Calculated properties

## clean TiN(100) surface, reaction Mo(CO)6 → Mo(CO)5* + CO* at a full inhibitor layer of 1,3-dimethylimidazol-2-ylidene (bound by IMe → C5H7N2* + ½ H2; 3.4 per nm²), simulation cell cross-section 1.78 nm²
r2SCAN+rVV10 results
remark: not checked against measurements; an unconfirmed saddle; its electronic state is in doubt
transition-state energy referenced to the reactants at infinite separation: -0.34 eV
transition-state energy difference between the inhibited and uninhibited surfaces (inhibited − uninhibited, each at its best site): 0.74 eV

## Ru(0001), with a quarter layer of O in hcp hollows (2×2), reaction Hf(OtBu)4 → C16H35HfO4* + H* (by C-H scission, on the surface's metal atoms; Hf(OtBu)4 = tetrakis(tert-butoxo)hafnium), 1.76 nm² cell
optB88-vdW//r2SCAN+rVV10 results
remark: r2SCAN+rVV10 missed its lab check on barriers
transition-state energy referenced to the reactants at infinite separation: -1.26 eV

## amorphous HfO2 with 6.7 OH per nm², reaction [C3H3N2]H* + Hf(NMe2)4 → [C3H3N2]Hf(NMe2)3* + HNMe2 (Hf(NMe2)4 = tetrakis(dimethylamido)hafnium) at a full inhibitor layer of imidazole (bound by imidazole + OH* → C3H3N2* + H2O; 3.3 per nm²), 1.19 nm² cell
optB88-vdW//r2SCAN+rVV10 results
remark: not checked against measurements; one patch of a glass that a learned potential made
transition-state energy referenced to the reactants at infinite separation: -1.14 eV
energy change of reaction from isolated reactants to adsorbed products: -1.88 eV
ΔE_r for non-interacting reactants going to non-interacting products: -1.23 eV

## clean (111) facet of Cu, reaction [C2H3O2]* + HfCp(OMe)3 → OMe* + [C2H3O2]Hf(C5H5)(OMe)2* (HfCp(OMe)3 = (cyclopentadienyl)trimethoxohafnium) at a full inhibitor layer of acetic acid (bound by AcOH → C2H3O2* + ½ H2; 6.7 per nm²), simulation cell cross-section 1.48 nm²
rev-vdW-DF2//r2SCAN+rVV10 results
remark: not checked against measurements; a higher saddle may lie on the way; a surface atom is drawn up, over an unknown barrier; from a constrained structure, not a true saddle
transition-state energy referenced to the reactants at infinite separation: 1.79 eV
activation energy E_a referenced to the adsorbed state: 2.17 eV

## a-SiO2 slab with 4.1 surface OH per nm², reaction O-H* + HfCl4 → O-HfCl3* + HCl at a full inhibitor layer of (dimethylamino)dimethyl(octyl)silane (bound by SiMe2(nOct)(NMe2) + H* → SiC10H23* + C2H7N; 2.8 per nm²), simulation cell cross-section 1.45 nm²
optB88-vdW//r2SCAN+rVV10 results
remark: not checked against measurements; one patch of a glass that a learned potential made; the slab has a lower form
transition-state energy referenced to the reactants at infinite separation: 1.63 eV
activation energy E_a referenced to the adsorbed state: 2.45 eV
transition-state energy difference between the inhibited and uninhibited surfaces (inhibited − uninhibited, each at its best site): 2.32 eV
energy change of reaction from isolated reactants to adsorbed products: 1.52 eV
ΔE_r for non-interacting reactants going to non-interacting products: 1.03 eV

## bare W(110), reaction HfCl4 → HfCl3* + Cl* at a full inhibitor layer of (3-aminopropyl)triethoxysilane (bound by APTES → SiC7H18NO2* + C2H5O*; 1.3 per nm²), 1.48 nm² cell
optB88-vdW//r2SCAN+rVV10 results
remark: not checked against measurements; from a constrained structure, not a true saddle; the inhibitors move aside, over an unknown barrier; the reference layer relaxed to a lower form; the top may be a constrained point on the way into the layer
transition-state energy referenced to the reactants at infinite separation: 0.08 eV
transition-state energy difference between the inhibited and uninhibited surfaces (inhibited − uninhibited, each at its best site): 2.52 eV